Within PBEsol, BaSe3 (C2/m, #12) (remark: doubtful) is found to have an energy difference ΔE with respect to the P-421m phase of 56.58 meV/atom.